Simulation summary

fluorinated bixbyite In2O3(111), with 3.4 F per nm², reaction In(tfac)2* + F* → In vacancy + InF(tfac)2(g) (tfac = trifluoroacetylacetonate) at a top In atom (originally bonded to 3 O and 3 F), 1.78 nm² cell by RPBE//r2SCAN+rVV10 (remark: not checked against measurements; a state may be metastable) => desorption energy (E_des) of the etch product 0.69 eV
zircon-type HfSiO4, P_Si–Si_Hf, ground-state structure at each charge state q by HSE06 hybrid DFT (remark: not checked against measurements) => relaxation volume in charge state -1 with the Fermi level at the valence band maximum 7.6 Å^3, relaxation volume in charge state -1 with the Fermi level at the conduction band minimum 3.6 Å^3, strain derivative of the defect formation energy, dE_f/dε, for biaxial tension in the (001) plane, q = -1, E_F at the VBM -166 meV/%, lowest slope of formation energy vs. tensile strain among defect orientations, uniaxial stress along [100], charge -1, Fermi level at the valence band maximum -83 meV/%, formation energy change per unit tensile strain under [100] uniaxial stress, highest value over orientations, q = -1, E_F at the valence band maximum -75 meV/%
pristine NiSi(010) in the Pnma setting with b as the smallest lattice parameter, O atom (bonded to C and Ti) of intact adsorbed Ti(OMe)4, θ = 0.89 nm⁻² by RPBE ΔSCF on r2SCAN+rVV10 geometries (remark: not checked against measurements; the thin slab distorts; the surface is metastable, as it has a lower form; partly dissociated, with a bond stretched by over 18%) => core-level O 1s binding-energy shift (relative to O bonded to C and Ti in gaseous Ti(OMe)4, after adding the adsorbate-free surface's work function) -0.39 eV
Al vacancy near the SiO2/polar-Al0.25Ga0.75N interfaces, 0.6 Å into the Al0.25Ga0.75N from interface 1, the metal face, (0001), of Al0.25Ga0.75N against SiO2, at a site bonded to 3 N + 1 O, Fermi level at the VBM of Al0.25Ga0.75N, against fcc Al by r2SCAN meta-GGA (remark: one site in one model; not checked against measurements) => formation energy of the defect with charge q = -1 8.42 eV, formation energy of the defect with charge q = -2 9.94 eV, formation energy of the defect with charge q = -3 12.24 eV
bond scission of adsorbed Al(CH3)F2 that gives Al(CH3)F* and F* on rhodium (100) by optB88-vdW//rev-vdW-DF2 (remark: this method puts whole depositions too far uphill) => reaction energy for separately adsorbed reactants and products 0.66 eV
reaction MoH2Cp2* → MoH2(Cp)* + (Cp)* on Mo(111) by RPBE//rev-vdW-DF2 (remark: this method puts whole depositions too far uphill; an adsorbate's ring lies on the surface, and has nearly left its metal) => reaction energy for separately adsorbed reactants and products -1.14 eV
amorphous ternary oxide containing gallium and zinc in a mole ratio of 5 to 1, O atom (of those within 4 Å) whose 1s level changes most at an O vacancy (charge +2) by r2SCAN with a full core hole (remark: such values missed their lab check; a learned potential made the glass; some sites include a lasting rearrangement of the glass) => mean O K-edge onset energy of the 5 sites coordinated by 3 Ga and 1 Zn (at a cross section of 0.25 Mb, 1 eV broadening, aligned to the experimental ZnO peak) 532.70 eV, normalized first moment of the O K-edge absorption spectrum over 528–548 eV (1 eV broadening, calibrated to the measured ZnO peak, 35-site average) 538.65 eV, center of gravity of the O K-edge absorption spectrum between 528 and 548 eV (broadened by 1 eV, calibrated against the measured peak of ZnO, lowest of 35 sites) 538.20 eV, max E_centroid across 35 sites for O K-edge XAS (528–548 eV, 1 eV broadening, calibrated on the measured ZnO peak) 539.19 eV, 1σ spread of the O K-edge absorption centroid over 35 sites 0.25 eV, O K-edge XAS centroid (528–548 eV, 1 eV broadening, calibrated to the measured ZnO peak), averaged over the 6 sites bonded to 2 Ga and 1 Zn 538.63 eV
amorphous ternary oxide containing indium and gallium in a mole ratio of 1 to 2, O atom (bonded to 3 In at 2.05 to 2.09 Å), defect-free quenched configuration #4 by r2SCAN meta-GGA (remark: such values missed their lab check; a learned potential made the glass) => electric quadrupole coupling constant C_Q of the O-17 nucleus 4.27 MHz, quadrupole asymmetry parameter η 0.22
amorphous InGaZnO_x (In/Ga/Zn molar ratio 4/1/1), O atom (neighbours In at 2.02 Å (which has 5 O), In at 2.13 Å (5 O), In at 2.15 Å (5 O); 3.08 Å from the defect) at interstitial H (charge -1; as H on metal; nearest metals Zn at 1.8 Å, In at 1.8 Å, Zn at 3.2 Å, Ga at 3.4 Å and Ga at 3.7 Å) by HSE06 on r2SCAN geometries (remark: such values missed their lab check; a learned potential made the glass; usually not the lowest form at this charge; includes a lasting rearrangement of the glass) => electric quadrupole coupling constant C_Q of the O-17 nucleus 5.96 MHz, quadrupole asymmetry parameter η 0.29
4H-SiC, Si_C–H_i, quasi-cubic (k) C site, total magnetic moment 1 μB for q = 0 and 0 μB for q = -1, metastable configuration for q = 0 by r2SCAN meta-GGA (remark: one charge is never the lowest (negative U); such values missed their lab check) => structural relaxation energy of the q = 0 state from the atomic positions of the q = -1 state 0.28 eV, Huang–Rhys factor in charge state 0, starting from the geometry of charge state -1 4.3, energy of the effective phonon mode at charge 0, 1D configuration coordinate for the 0/-1 transition 54 meV, structural relaxation energy of the q = -1 state from the atomic positions of the q = 0 state 0.31 eV, Huang–Rhys factor in charge state -1, starting from the geometry of charge state 0 4.5, energy of the effective phonon mode at charge -1, 1D configuration coordinate for the 0/-1 transition 57 meV
third stable intermediate on the aqueous HF pathway for Si-N bond breaking in SiF3-NHSi(NH2)3 as a cluster model of silicon nitride, 3 further explicit waters, etchant at 1 mol/L, associative path; at this point: adduct by ωB97M-V/SMD//B3LYP-D4 => Si(central)–N(leaving) Wiberg index 0.37, IAO atomic charge at the Si centre 1.97 e, intrinsic atomic orbital (IAO) charge of the departing nitrogen -0.96 e, bond order (Wiberg) of the new Si–O linkage 0.55
first TS of aqueous Si–O bond scission in the low-k OSG cluster model Si(CH3)(OH)2–OSiH3 by H3PO4, 2 further explicit waters, etchant at 1 mol/L, associative path; at this point: Si-O forms by ωB97M-V/SMD//B3LYP-D4 => Si(central)–O(leaving) Wiberg index 0.73, IAO atomic charge at the Si centre 1.81 e, intrinsic atomic orbital (IAO) charge of the departing oxygen -1.01 e, Si-O WBO (bond being formed) 0.18
C in Fd-3m, Ge_C–N_C, charge 0, spin 1/2, about Cs symmetry, nucleus: C with 4 C at 1.53 to 1.55 Å, 2.34 Å from the atom with the most spin, mean of 2 alike by HSE06 hybrid DFT => A(¹³C) principal value (smallest in magnitude) 37.3 MHz, intermediate-magnitude principal value of the ¹³C hyperfine tensor 37.6 MHz, largest-magnitude principal component of the carbon-13 HFC tensor 47.6 MHz, core contribution to A_iso(¹³C) -2.45 MHz
Ir in Fm-3m, randomly placed Ar atoms on Ir sites, 5.8 per 100 lattice sites by r2SCAN on PBEsol geometries => electronic density of states at the Fermi energy, N(E_F) 0.92 states/(eV atom)
tetragonal (P42/nmc) ZrO2 with Ge on 6.25% of the cation sites and Ti on 6.25% of the cation sites, stress-free, one quasi-random Zr28Ge2Ti2O64 cell by DFT (PBEsol) (remark: the same calculation in r2SCAN+rVV10 missed its lab check; the polar phase is strongly distorted) => relative energy with respect to the ferroelectric Pca2_1 phase -13.3 meV per formula unit
wurtzite AlN in P63mc, Hf on Al's site next to interstitial N, charge +1, spin 1/2, about C1 symmetry, nucleus: Al with 4 N at 1.80 to 1.86 Å, 1.8 Å from the atom with the most spin by DD-PBE0 on HSE06 geometries => ²⁷Al C_Q 5.92 MHz, spin density integrated over the atom's Voronoi cell 0.008 electrons
hafnium zirconium oxide HfZrO4 in Pc, Sc_Hf–H_i, polar orthorhombic phase, Hf and Zr in alternate (001) planes, charge -1, spin 1/2, about C1 symmetry, nucleus: Sc with 7 O at 2.10 to 2.32 Å and 1 H at 2.36 Å, part of the defect, 3.77 Å from the atom with the most spin by HSE06 hybrid DFT (remark: transition-metal guests' couplings missed their lab check; this charge is never the stable one) => smallest-magnitude principal value of the ⁴⁵Sc hyperfine tensor -2.42 MHz, principal ⁴⁵Sc hyperfine coupling constant (second largest in magnitude) -3.28 MHz, principal ⁴⁵Sc hyperfine coupling constant (largest in magnitude) -4.30 MHz, core contribution to the ⁴⁵Sc Fermi contact term -0.97 MHz
wurtzite BeO in P63mc, F on O's site, net spin 1 μB at charge -2 and 0 μB at charge -3, in a metastable form at charge -3 by r2SCAN meta-GGA (remark: one charge is never the lowest (negative U); this method missed its lab check) => (2-/3-) CTL above the VBM 8.23 eV, (2-/3-) CTL below the CBM 0.32 eV
distorted, bare (100) slab of cubic TaN, C atom (bonded to 3 H and C) of intact adsorbed EtCOOH, θ = 0.65 nm⁻² by r2SCAN ΔSCF on r2SCAN+rVV10 geometries (remark: not checked against measurements; the thin slab distorts; the surface is metastable, as it has a lower form; the slab is probably too thin, so it may be 0.4 eV off; at best metastable, as a reacted form is lower) => ΔBE (C 1s, adsorbate-free surface WF added) vs. C bonded to 3 H and C in EtCOOH gas -1.74 eV, initial-state part of the C 1s shift (relative to C bonded to 3 H and C in gaseous EtCOOH, after adding the adsorbate-free surface's work function) 0.59 eV, final-state (screening) part of the C 1s shift (relative to C bonded to 3 H and C in gaseous EtCOOH, after adding the adsorbate-free surface's work function) -2.33 eV
interstitial Pt solute atom in hydrogen-containing amorphous silicon nitride (SiN:H, 20% H), in the +2 charge state, mean over the most stable site of each cell by r2SCAN meta-GGA (remark: this method missed its lab check; the glass is a bond-switching model; charge or spin leaves the guest in some cells) => nearest-neighbor distance of Pt 1.56 Å
clean Ta(110) surface after uptake of 3.3 O atoms/nm², reaction H2O(g) → O(surface) + H2(g), surface unit cell of 0.92 nm² by rev-vdW-DF2//r2SCAN+rVV10 (remark: r2SCAN+rVV10 missed its lab check) => cumulative average reaction energy up to this coverage, starting from zero -2.70 eV
Si dangling bond (backed by three C) with N in place of the Si near the interface of nitrided SiO2 on the polar faces of 4H-SiC, depth 0.7 Å into 4H-SiC measured from interface 1, the (0001) Si face of 4H-SiC facing nitrided SiO2 by HSE06 hybrid DFT (remark: one site in one model; this method missed its lab check) => isotropic 14N hyperfine parameter at the most spin-polarized atom in charge state -1 58.7 MHz
amorphous InGaZnO_x (In/Ga/Zn molar ratio 1/3/2), O atom (bonded to 1 In and 2 Zn; 2.63 Å from the defect) at an O vacancy (charge +2; the missing O was bonded to 1 In and 2 Ga; nearest metals Ga at 2.4 Å, In at 2.5 Å, Ga at 2.5 Å, Zn at 2.9 Å and Zn at 3.3 Å) by r2SCAN meta-GGA (remark: not checked against measurements; a learned potential made the glass; without the cell's charged background, about 0.2 eV higher per unit of positive charge; with the core hole its sign may differ) => ΔE_B(O 1s, initial state) with respect to the pristine-film O average -0.59 eV, initial-state oxygen 1s core-electron binding energy minus that of the same atom without the defect 0.06 eV
Cu-Al compound CuAl2 in I4/mcm, C16 structure, uniaxial tension along [001], all other stress components relaxed by r2SCAN meta-GGA => Cauchy stress at 7.5% tensile strain 6.87 GPa